Calculated properties

La₆Ge₂AsTe₃ in #2 | r2SCAN+D3(BJ)-ATM | N(E) within ~0.4 eV of EF 0.262 states/eV per atom
LaPdGeP in P4/nmm | PET-OMat-S (machine-learned potential) | volume 22 A^3/atom
Sr2PtNSb in P4/mmm, Pb substituting for Sb, 1 in 6 | r2SCAN | N(E) within ~0.4 eV of EF 0.296 states/eV per atom
Ti₃VTe₈ in #166, neutral Te_Ti center, simulation box of 24 atoms | HSEsol | M_tot per cell 3.774 μ_B | max. atomic spin moment ms 2.086 μ_B
InGa₃As₄ in #6, neutral As_In center, simulation box of 32 atoms | PBEsol | calculated energy gap between occupied and unoccupied states 0.000 eV
Co₂HfSi₂ in #139, In_Hf center, 1-in-5 replacement | PBEsol | N(E) within ~0.4 eV of EF 0.565 states/eV per atom
Mo₄MnB₂Si in #69, Cr_Mo center, 1-in-16 replacement | PBEsol (remark: not the ground state) | unit-cell parameter a 8.294 Å | lattice parameter b 8.259 Å | unit-cell edge length c 10.96 Å | average nearest-neighbor distance at the 3-coordinate dopant site 2.194 Å | relative change in mean atomic volume -1.012 %
rutile RuO₂ | WC | N(E) within ~0.2 eV of EF 0.581 states/eV per atom
Co₂Ge₃O₈ in #12 | PBEsol | magnetic moment per atom 0.5 μ_B/atom
KTcCl₃ in #9, neutral Clᵢ center, 40-atom host supercell, chemical potentials taken from the elemental phases | HSE06 (remark: doubtful: it includes the strain energy of another functional's geometry) | formation energy 0.0 eV
NiTi in #11, (001)-oriented surface, 13.9 Å slab | PBEsol | workfunction 4.0 eV
Sc₇Co₂Se₂ in #44, Sc-site vanadium (next to 3 Se), 1-in-21 replacement | PBEsol | energy of substitution 1.8 eV
ScPd₂Zn₃ in #191, Cd_Zn center, 1-in-18 replacement | PBEsol | N(E) within ~0.4 eV of EF 0.544 states/eV per atom
Cd₄Hg₂SSe₅ in #146, As_Hg center (site 1 of 2), 1-in-4 replacement | r2SCAN | unit-cell parameter a 7.484 Å | unit-cell edge length c 21.33 Å | average nearest-neighbor distance at the 4-coordinate dopant site 2.638 Å | relative change in mean atomic volume 0.967 %
B4 ZnO, Pd_Zn center, 1-in-18 replacement | PBEsol | M_tot per cell 2.074 μ_B | max. atomic spin moment ms 1.085 μ_B
SnGe₃Te₄ in #160 | LDA | calculated energy gap between occupied and unoccupied states 0.137 eV